First-principles data

Within ωB97M-V//ωB97X-D3(BJ), the gas-phase DI process e⁻ + MoF(OH) → 2e⁻ + MoF⁺ + OH (remark: not checked against measurements) is found to have a thermodynamic threshold energy at 0 K of 12.03 eV.

Mo(Ga) in cubic GaSb was studied in DD-RSH-CAM (remark: an unsure finite-size correction; spin-orbit coupling matters here, and is left out; less sure for a partly filled d or f shell), where its charge-state transition level (+/0) referenced to the VBM equals 0.23 eV, its charge-state transition level (+/0) under the CBM equals 0.78 eV, its charge-state transition level (0/-) referenced to the VBM equals 0.68 eV and its charge-state transition level (0/-) under the CBM equals 0.34 eV.

Within RPBE//rev-vdW-DF2, the reaction AlCl3F* → AlCl2F* + Cl* on Al/Rh-terminated RhAl(110) (remark: this method puts whole depositions too far uphill) is found to have a surface reaction energy ΔE, each adsorbate in its own cell of -0.19 eV.

The reaction [C4H9S]* + AlMe2(OiPr) → Me* + [C4H9S]AlMe(OiPr) (AlMe2(OiPr) = isopropoxodimethylaluminium) at a full inhibitor layer of butanethiol (bound by BuSH → C4H9S* + ½ H2; 6.1 per nm²), less one molecule per cell, on Cu (111), bare (surface cell area 1.48 nm²) was studied in r2SCAN+rVV10 (remark: an unconfirmed saddle), where its Al–S distance of the forming or breaking bond in the activated complex equals 2.25 Å, its Al–C distance of the forming or breaking bond in the activated complex equals 2.74 Å and its C–Cu distance of the forming or breaking bond in the activated complex equals 2.12 Å.